Computed values

* gaseous GeCl2(PH3), name: dichloro(phosphine)germanium: ωB97X-D3(BJ) r(Ge-Cl) (center to ligand) 2.241 Å, R_Ge–P 2.538 Å, Cl–Ge–Cl interatomic angle 99 deg, Cl-Ge-P bond angle 83 deg